| Formula | System | Theory | Remark | Result |
|---|---|---|---|---|
| a-SiO₂ on a-InGaZnO₄ | model's 5 O atoms bonded to two Ga and one Zn in the amorphous InGaZnO4 in a stack | PBEsol on HSE06 geometries | atoms' shifts narrowly missed their lab check; one small model of the interface | mean initial-state O 1s core-level shift (CLS), referenced to the average BE inside the a-InGaZnO₄ 0.28 eV; initial-state O 1s XPS shift (minimum, referenced to the average peak position inside the amorphous InGaZnO₄ film) -0.06 eV; maximum initial-state O 1s core-level shift relative to the mean line inside the amorphous InGaZnO₄ 0.84 eV |
| amorphous oxide of In and Zn in the atomic ratio 2:1 | H atom (neighbours Zn at 1.85 Å (which has 4 O), Zn at 1.89 Å (5 O); nearest O at 2.27 and 2.36 Å) with the most spin in its sphere at interstitial H (charge 0; as H on metal; nearest metals Zn at 1.8 Å, Zn at 1.9 Å, Zn at 2.4 Å, In at 2.6 Å and In at 2.9 Å) | LAK on r2SCAN geometries | a learned potential made the glass; the structure isn't a minimum in HSE06; this form is never the stable one in HSE06 | s-projected atomic spin population (PAW sphere) 0.211 electrons |
| Ir(111)-(2×2) with 0.25 ML of O in fcc sites | Cl atom (bonded to Ti; one of 2 alike) of intact adsorbed TiCl4, adsorption density 0.98 nm⁻² | r2SCAN ΔSCF on r2SCAN+rVV10 geometries | its lab check passed, but had no case like this | chlorine 2p3/2 electron binding energy below the Fermi level after calibration against a single experimental peak 197.58 eV |
| P at the (11-21)[1-100] symmetric tilt grain boundary in hcp Ru | one solute atom per 0.84 nm² | r2SCAN | this method missed its lab check | energy change on moving the solute from a substitutional site in bulk Ru to the most stable segregation site -1.17 eV |
| step in which adsorbed MoO₂Br₂ and adsorbed B react to give adsorbed MoO₂Br and adsorbed BBr on Mo(110) | - | RPBE//rev-vdW-DF2 | this method puts whole depositions too far uphill | energy change of the surface reaction, each species adsorbed on its own 0.43 eV |
| planar-constrained hexagonal h-AlN with 41.7% of the cations replaced by Sc | in-plane cell vectors of the wurtzite phase's (0001) plane scaled by -1% biaxial strain, one special quasi-random Al₂₈Sc₂₀N₄₈ cell | r2SCAN+rVV10 | the same calculation in HSE06 missed its lab check | calculated VBM–CBM gap (counting any defect levels) 1.55 eV |
| unsupported (011) nanosheet comprising 8 cationic layers of m-ZrO₂ (P21/c) | after adsorption of 1 NH₃ per 38 Å² on each of the two surfaces | r2SCAN+rVV10 | not checked against measurements | cation layer 1–2 spacing (surface layer = 1, avg. of both sides) 1.425 angstrom; cation layer 2–3 spacing (surface layer = 1, avg. of both sides) 2.206 angstrom; cation layer 3–4 spacing (surface layer = 1, avg. of both sides) 1.533 angstrom; cation layer 4–5 spacing (surface layer = 1, avg. of both sides) 2.163 angstrom |
| one added water molecule (whole or as two hydroxyls) in amorphous In-Zn oxide (In:Zn = 1:3) | at a site beside a void where it rests at charge 0 as two hydroxyls, with O bonded to Zn at 2.05 Å, Zn at 2.10 Å, In at 2.15 Å, and O bonded to Zn at 2.04 Å, Zn at 2.08 Å, Zn at 2.10 Å | DD-PBE0 | a learned potential made the glass; not checked against measurements, and a related check on crystals missed; one site in one model | reaction energy for dissociation of the molecule into two hydroxyls -0.46 eV |